Calculated properties

Q: What does DFT (r2SCAN) give for a Zn atom (bonded to 4 O at 1.90 to 2.05 Å) in amorphous InGaZnO_x (In/Ga/Zn molar ratio 3/2/1) (defect-free, quenched sample 7) (remark: such values missed their lab check; a learned potential made the glass)?
A: The quadrupole coupling C_Q of ⁶⁷Zn is -21.0 MHz and the field-gradient asymmetry η is 0.28.

Q: What does r²SCAN+rVV10 give for one He atom in amorphous In2O3 (at one cell's lowest site, centred 2.28 Å from the nearest atom of the undisturbed glass, closest contact He to In 2.36 Å, at rest) (remark: a learned potential made the glass)?
A: The Bader charge of He is -0.04 e, the largest displacement of an atom of the glass is 0.11 Å and the strain energy of the glass is 0.05 eV.

Task: estimate the r²SCAN-D4//ωB97X-D3(BJ) result for the formation of [YCl2]⁻ together with rearranged [NiPr2]⁺ by electron impact on YCl2(NiPr2)(g) (remark: not checked against measurements).
Answer: thermochemical threshold energy at 0 K 7.29 eV

Task: estimate the ωB97M-V//ωB97X-D3(BJ) result for electron-impact cracking of TeCl(NiPr2) gas to TeCl⁺ + NiPr2 + 2e⁻ (remark: not checked against measurements).
Answer: thermochemical threshold energy at 0 K 10.84 eV

Task: estimate the HSE06 on r²SCAN geometries result for a Zn atom (bonded to 4 O at 1.85 to 2.03 Å) in amorphous In-Zn oxide (In:Zn = 1:1) (defect-free, quenched sample 7) (remark: such values missed their lab check; a learned potential made the glass).
Answer: quadrupole coupling C_Q of ⁶⁷Zn -26.2 MHz

Task: estimate the DFT (r2SCAN) result for an In atom (bonded to 6 O; 2.88 Å from the defect) at an O vacancy holding two H (charge +2; as one H on metal and a hydroxyl; the missing O was bonded to 2 In and 2 Zn; nearest metals In at 1.9 Å, Zn at 2.1 Å, Zn at 2.2 Å, In at 2.6 Å and Zn at 3.7 Å) in amorphous In-Ga-Zn oxide (In:Ga:Zn = 5:1:3) (remark: such values missed their lab check, which had only other elements; a learned potential made the glass; the sign means little, as η is near 1).
Answer: quadrupole coupling C_Q of ¹¹⁵In -165 MHz and field-gradient asymmetry η 0.99

Q: What does ωB97M-V/SMD//B3LYP-D4 give for F⁻ attack on a GeH2(SiH3)-OH cluster representing SiGe with Ge–O bond rupture in aqueous medium (3 further explicit waters, etchant at 1 mol/L, associative path) (remark: this method missed its lab check)?
A: The Gibbs energy of the intermediate relative to the separated reactants (adduct, 25 °C) is 43.3 kJ/mol and the Gibbs energy of the product complex relative to the separated reactants (25 °C) is 81.9 kJ/mol.

Task: estimate the optB88-vdW//rev-vdW-DF2 result for CH3CH(CH3)OH adsorbed on the Rh(111) surface precovered with 9.9 × 10^14 F atoms/cm² (1.01 nm² cell) (remark: the same calculation in rev-vdW-DF2 missed its lab check on clean surfaces).
Answer: adsorption energy (negative if bound) -1.71 eV and change in adsorption energy from the clean surface (positive if weaker) -0.81 eV

Q: What does a mean-field microkinetic model on rev-vdW-DF2 (worse than guessing on published processes) give for thermal ALD of HfSi on Si-terminated HfSi(210) (axes b < c < a) from Hf(CH3)2Cp2, then SiH3Cl (doses: 10 Pa for 2 s then 100 Pa for 10 s, with 5 s purges) (remark: this model missed its lab check; the model has no sink for the precursor's carbon, so any that stays limits growth; no growth of HfSi, with solid SiC favoured; that may be false, as this functional puts deposition too far uphill)?
A: The net Hf growth per cycle (400 °C) is 0.00 atoms/nm² and the net Si growth per cycle (400 °C) is 0.00 atoms/nm².

Task: estimate the ωB97M-V//ωB97X-D3(BJ) result for the homogeneous gas-phase protolytic reaction between SiBr3Cl and HCl producing SiBr2Cl2 and HBr.
Answer: reaction enthalpy at 298 K -6.9 kJ/mol, Gibbs energy of reaction at 100 °C and 1 bar -8.8 kJ/mol, Gibbs energy of reaction at 200 °C and 1 bar -9.4 kJ/mol, Gibbs energy of reaction at 300 °C and 1 bar -10.1 kJ/mol and Gibbs energy of reaction at 400 °C and 1 bar -10.8 kJ/mol

Task: estimate the DFT (r2SCAN) result for Hf-site Y paired with Hf-site Y (Y(Hf)–Y(Hf)) in ferroelectric orthorhombic HfO2 (in its lowest form at each charge) (remark: the pair may not be bound; not checked against measurements).
Answer: relaxation volume (charge -2, Fermi level at the valence band top) 15.4 Å³, relaxation volume (charge -2, Fermi level at the conduction band bottom) 11.9 Å³, slope of the formation energy with tensile biaxial strain in the (001) plane (charge -2, Fermi level at the valence band top) -276 meV/% and slope of the formation energy with tensile strain under uniaxial stress along [100] (charge -2, Fermi level at the valence band top) -37 meV/%

Q: What does optB88-vdW//rev-vdW-DF2 give for the reaction Ru(acac)2(CO)2* → Ru(CH3C(O)CHC(CH2)O)(acac)(CO)2* + H* on Ru(0001) precovered with 4.4 C2H5 per nm² (1.59 nm² cell, acac: acetylacetonate) (remark: the same calculation in rev-vdW-DF2 missed its lab check on clean surfaces' barriers; the layer rearranges into a higher form than its reference, and a lower one may exist; the search may have missed a lower arrangement of the layer)?
A: The activation barrier from the adsorbed reactant is 0.12 eV and the energy of the transition state less that on the clean surface, both relative to the gas is 1.08 eV.

Q: What does LAK ΔSCF on r²SCAN geometries give for a Ga atom (with a share of the trapped electrons; neighbours O at 1.87, 1.90 and 1.93 Å; nearest metal In at 2.72 Å; 1.76 Å from the defect) at an O vacancy (charge 0; the missing O was bonded to 2 In and 2 Ga; nearest metals Ga at 1.8 Å, In at 1.9 Å, Ga at 2.4 Å, In at 2.6 Å and Ga at 3.4 Å) in reduced-density amorphous InGaZnO4 (ρ = 5.53 g cm⁻³) (remark: not checked against measurements; a learned potential made the glass)?
A: The core-level Ga 2p binding-energy shift (relative to its element's mean in the defect-free film) is -0.94 eV.

Task: estimate the DFT (r2SCAN) result for one impact of a neutral 25 eV Cl atom on pristine (100) facet of TiN (incident along the normal, on a line that passes 1.08 Å from N at the top and 1.12 Å from Ti 0.2 Å below the top, slab at 0 K, at the moment of the greatest force on the projectile) (remark: not checked against measurements; one trajectory, not a mean).
Answer: potential energy (relative to the slab at rest and the projectile far away) 11.15 eV

Task: estimate the PBE0-D3(BJ)/SMD//B3LYP-D4 result for aqueous Ge–Ge bond scission in the Ge model cluster Ge(GeH3)(OH)F–GeH3 by HF (3 further explicit waters, etchant at 1 mol/L, associative path) (remark: this method missed its lab check; in ωB97M-V/SMD it lies below a neighboring minimum, so is no barrier from that side).
Answer: Gibbs energy of the first transition state relative to the separated reactants (Ge-F forms and H transfer, 25 °C) 30.5 kJ/mol and Gibbs energy of the third transition state relative to the separated reactants (H transfer, 25 °C) 123.5 kJ/mol

Q: What does rev-vdW-DF2 give for an ordered monolayer of the sulfonic acid C10H5F17O3S (R-SO3H → RSO3* + H*, R = 1H,1H,2H,2H-perfluorodecyl, H* on a surface anion) on bare hexagonal La2O3(0001) (remark: this kind of calculation missed its lab check; at one density or more, includes a rearrangement of the surface)?
A: The packing density with the lowest energy per molecule (out of 2.49, 2.99 and 3.74) is 3.74 molecules/nm².

Task: estimate the LAK on r²SCAN geometries result for a Ga atom (bonded to 5 O; 3.55 Å from the defect) at an O vacancy holding one H (charge -1; as H on metal; the missing O was bonded to 1 Ga and 2 Zn; nearest metals Zn at 1.3 Å, Zn at 2.0 Å, Ga at 2.7 Å, Ga at 3.2 Å and Ga at 3.4 Å) in amorphous Ga-Zn-O with Ga:Zn = 1:2 (remark: such values missed their lab check; a learned potential made the glass; metals trap two of the electrons, and in HSE06 such forms are almost never as stable as charge +1).
Answer: quadrupole coupling C_Q of ⁷¹Ga 8.1 MHz

Q: What does DD-PBE0 + transition-state theory with r²SCAN prefactors give for the F_O defect in a-In-Ga-Zn-O with a cation ratio of In:Ga:Zn = 3:1:1 (mean over sites) (remark: a learned potential made the glass; not checked against measurements; a lower hop is often missed; one hop doesn't show how mobile it is)?
A: The log10 of the lowest-barrier hop's rate per second (charge +1, F moves to another place, at 100 °C) is -6.6, the log10 of the lowest-barrier hop's rate per second (charge +1, F moves to another place, at 250 °C) is -1.0 and the log10 of the lowest-barrier hop's rate per second (charge +1, F moves to another place, at 400 °C) is 2.1.

Task: estimate the r²SCAN ΔSCF on r²SCAN+rVV10 geometries result for a Cl atom (bonded to 3 Pt of the surface) of the adsorbed product of the step SiH2Cl2 → SiH2Cl* + Cl* on adsorbate-free Pt(111) (coverage 0.94 per nm²) (remark: its lab check passed, but had no case like this; the program warned about the relaxation's electronic state; the product may have lower forms).
Answer: core-level Cl 2p3/2 binding energy (from the Fermi level, calibrated to one measured line) 198.41 eV

Task: estimate the HSE06-D3(BJ)//r²SCAN+rVV10 with a CCSD(T) cluster correction result for the etch step (*N)2Si(OH)2 + H2O(g) + H2O(g) → (*N)Si(OH)3 + *NH + H2O(g) (H2O breaking the Si-N back bond, with a second H2O as the proton's relay; once the site has reacted with 1 H2O) on β-Si3N4(10-10) with 4.5 NH2 and 4.5 NH per nm² (1.32 nm² cell) (remark: not checked against measurements).
Answer: co-adsorption energy of both molecules before reaction (negative if bound) -1.32 eV, reaction energy (from the separated reactants to the separated products) -0.20 eV and reaction energy (from the separated reactants to the adsorbed products, before desorption) -0.65 eV

Q: What does LAK on r²SCAN geometries give for Si (Fd-3m) with Se on 1.56% of the Si sites (7.7×10²⁰ cm⁻³) (periodic array of neutral dopants, at the undoped r2SCAN lattice, no spin-orbit coupling) (remark: not checked against measurements; its carriers are neither clearly free nor bound)?
A: The shift of the valence band edge on doping (aligned at the host's cores) is -0.092 eV, the spectral weight kept by the valence band edge is 97 % and the share of the valence band edge on Se is 1.8 %.

Task: estimate the HSE06-D3//r²SCAN+rVV10 result for SF6 on an unpassivated Si0.5Ge0.5(100) film surface, buckled dimers, primitive (2×2) reconstruction (coverage 0.82 per nm², reacted: split into SF3 (on Ge), F (on Ge) and 2 × F (on Si), 3 S-F bonds opened) (remark: the same calculation in r2SCAN+rVV10 missed its lab check; one random arrangement of the alloy; other products may be lower).
Answer: reactive adsorption energy from the gas (negative if exothermic) -7.24 eV

Q: What does DFT (r2SCAN) give for Ta-site Ag (Ag(Ta)) in TaTiN2 (I41/amd) (an ordered alloy)?
A: The Bader charge of Ag is 0.53 e, the magnetic moment of Ag is 0 μB, the relaxation volume is 5.7 Å³ and the shortest Ag-N distance is 2.25 Å.

Task: estimate the r²SCAN on an unrelaxed geometry taken from a crystal result for gaseous Ti(C11H21Si2)2(NH2) (C11H21Si2 has SMILES C[Si](C)(C)c1cc[c-]([Si](C)(C)C)c1) (from the crystal with space group P21/c, 4 formula units per primitive cell).
Answer: energy of the S = 3/2 state relative to the S = 1/2 state 338 kJ/mol

Q: What does PBEsol ΔSCF on HSE06 geometries give for an Al atom (bonded to 4 O at 1.80 to 2.18 Å and 1 S at 2.33 Å; bonded to the added S; 1.5 Å into the amorphous Al2O3 from the interface) at an O vacancy with added S (charge 0; 0.4 Å into the amorphous Al2O3 from the interface) in a stack of all-amorphous Al2O3-on-In3GaZn2O8 stack (remark: atoms' shifts narrowly missed their lab check; one small model of the interface; includes a wider rearrangement of the stack; the frozen core made Al's shifts 12% off in test molecules)?
A: The core-level Al 2p binding-energy shift (relative to the mean line inside the amorphous Al2O3 without the defect) is 0.33 eV, the initial-state part of the Al 2p shift (relative to the mean line inside the amorphous Al2O3 without the defect) is 0.62 eV and the final-state (screening) part of the Al 2p shift (relative to the mean line inside the amorphous Al2O3 without the defect) is -0.29 eV.

Q: What does DFT (r2SCAN) give for a Ga atom (bonded to 5 O; 3.85 Å from the defect) at an O vacancy (charge +2; the missing O was bonded to 3 Ga; nearest metals Ga at 2.3 Å, Ga at 2.3 Å, Ga at 2.9 Å, Ga at 3.0 Å and Zn at 3.3 Å) in amorphous Ga-Zn-O with Ga:Zn = 5:1 (remark: such values missed their lab check; a learned potential made the glass; includes a lasting rearrangement of the glass; the sign means little, as η is near 1)?
A: The quadrupole coupling C_Q of ⁷¹Ga is 7.3 MHz and the field-gradient asymmetry η is 0.99.

Q: What does r²SCAN + one-dimensional multiphonon theory with HSE06 coupling give for Al-site P (P(Al)) in wurtzite AlN (P63mc) (net spin 1 μB at charge +1 and 0 μB at charge 0, in a metastable form at charge +1) (remark: one charge is never the lowest (negative U); such values missed their lab check badly, and real capture can be far faster)?
A: The direct multiphonon capture cross-section at 300 K (electron capture at charge +1) is 1.2e-13 cm².

Task: estimate the DFT (r2SCAN) result for Pd(i) migration in AlTi2C (P63/mmc).
Answer: magnetic moment of Pd (at the transition state) 0 μB, relaxation volume (at the transition state) 12.3 Å³, shortest Pd-Al distance (at the transition state) 2.27 Å and shortest Pd-Ti distance (at the transition state) 2.57 Å

Q: What does ωB97M-V/SMD//B3LYP-D4 give for the aqueous Si(GeH3)3-GeH3 + HF + H3O⁺ reaction (Si–Ge cleavage, SiGe cluster model) (3 further explicit waters, etchant at 1 mol/L, its parts already together, direct path with no adduct) (remark: this method missed its lab check)?
A: The electronic energy of the reactant complex relative to the separated reactants is -29.2 kJ/mol, the electronic energy of the transition state relative to the separated reactants (Si-F forms, Si-Ge breaks and 3 H transfers) is 82.6 kJ/mol and the electronic energy of the product complex relative to the separated reactants is -70.6 kJ/mol.

Q: What does r²SCAN on PBEsol geometries give for Ta45Si30C25 in the amorphous state (melt-quenched) (remark: some light atoms bonded to each other; a learned potential made the glass)?
A: The density of states at the Fermi level is 0.35 states/(eV atom).

Q: What does hybrid DFT (HSE06) give for Ga-site Be paired with the F interstitial (Be(Ga)–F(i)) in wurtzite GaN (P63mc) (charge -1, spin 1/2, about Cs symmetry, nucleus: Be with 1 F at 1.54 Å and 3 N at 1.80 to 1.82 Å, part of the defect, 3.12 Å from the atom with the most spin)?
A: The principal ⁹Be hyperfine value (smallest in size) is -0.30 MHz, the principal ⁹Be hyperfine value (middle in size) is 1.04 MHz and the principal ⁹Be hyperfine value (largest in size) is 1.27 MHz.

Q: What does DFT (r2SCAN) give for an O atom (bonded to 2 In and 1 Zn; 2.85 Å from the defect) at interstitial H (charge -1; as H on metal; nearest metals Zn at 1.6 Å, In at 2.0 Å, In at 3.3 Å, In at 3.3 Å and Zn at 3.4 Å) in amorphous InGaZnO_x (In/Ga/Zn molar ratio 5/1/6) (remark: not checked against measurements; a learned potential made the glass; usually not the lowest form at this charge; without the cell's charged background, about 0.2 eV higher per unit of positive charge; with the core hole its sign may differ)?
A: The initial-state O 1s binding-energy shift (relative to its element's mean in the defect-free film) is -0.55 eV and the initial-state O 1s binding-energy shift (relative to the same atom without the defect) is -0.13 eV.